DFT results

We ran PBEsol+D3 on a neutral Cs vacancy in CsK3Au2Sb2 (Pm) (32-atom cell, from the pure elements) (remark: doubtful: it includes the strain energy of another functional's geometry) and found that its E_f is 2.10 eV.
We ran HSE on Va_Ni (q = 0) in hexagonal NiVP (P-62m) (27-atom supercell, elemental reference states) (remark: doubtful: it includes the strain energy of another functional's geometry) and found that its E_f is 1.51 eV.
We ran HSE on Vac_Cd (q = 0) (site 3 of 5) in monoclinic Cd5STe4 (Cm) (30-atom supercell, elemental reference states) (remark: doubtful: it includes the strain energy of another functional's geometry) and found that its E_f is 3.57 eV.
When Mg_i (q = 0) in monoclinic Cd2MgSe3 (Cm) (24-atom supercell, elemental reference states) is calculated with HSE (remark: doubtful: it includes the strain energy of another functional's geometry), the E_f is 1.63 eV.
We ran rMS-RPBEl on Va_V (q = 0) (site 1 of 2) in tetragonal V5TiSb2 (P-4m2) (32-atom supercell, elemental reference states) (remark: doubtful: it includes the strain energy of another functional's geometry) and found that its E_f is 1.72 eV.
When Se_Te (q = 0) (site 6 of 8) in trigonal Bi4Sb2SeTe8 (P3m1) (45-atom supercell, elemental reference states) is calculated with r²SCAN+rVV10 (remark: doubtful: it includes the strain energy of another functional's geometry), the E_f is -0.21 eV.
We ran LDA on a neutral Mg interstitial in LiMgBN2 (I-4m2) (45-atom cell, from the pure elements) (remark: doubtful: it includes the strain energy of another functional's geometry) and found that its E_f is 2.09 eV.
We ran GGA-PBEsol on F_i (q = 0) in trigonal FeOsBaO6 (P312) (27-atom supercell, elemental reference states) (remark: doubtful) and found that its E_f is -1.18 eV.
When Vac_S (q = 0) (3-fold site) in tetragonal In5S8 (I-4m2) (supercell of 26 atoms, under sulfur-rich conditions) is calculated with PET-OMAD-S (machine-learned potential), the E_f is -0.90 eV.
We ran GGA-PBEsol on In_Y (q = 0) (14-fold site) in hexagonal In2RhY6 (P-62m) (27-atom supercell, elemental reference states) and found that its E_f is -0.50 eV.
When Vac_Tl (q = 0) (6-fold site) in tetragonal Tl5Te3 (I4/mcm) (supercell of 32 atoms, under thallium-rich conditions) is calculated with GGA-PBEsol, the E_f is 1.16 eV.
When Vac_Se (q = 0) (next to 3 Cd and 1 Pb) in orthorhombic Cd3PbSSe3 (Pmm2) (32-atom supercell, elemental reference states) is calculated with LDA (remark: doubtful: it includes the strain energy of another functional's geometry), the E_f is 2.52 eV.
We ran r²SCAN on Vac_Pb (q = 0) (site 1 of 4) in monoclinic Pb7S2Se5 (C2/m) (42-atom supercell, elemental reference states) and found that its E_f is 2.41 eV.
When Vac_C (q = 0) (site 1 of 3) in trigonal WNb5C3N3 (P3m1) (48-atom supercell, elemental reference states) is calculated with HSE (remark: doubtful: it includes the strain energy of another functional's geometry), the E_f is 1.15 eV.
We ran LDA on Vac_H (q = 0) in cubic Li4HF3 (Pm-3m) (32-atom supercell, elemental reference states) (remark: doubtful: it includes the strain energy of another functional's geometry) and found that its E_f is 2.09 eV.
We ran LDA on Vac_S (q = 0) (site 3 of 3) in orthorhombic Ga2Na2GeS6 (Fdd2) (44-atom supercell, elemental reference states) (remark: doubtful: it includes the strain energy of another functional's geometry) and found that its E_f is 2.02 eV.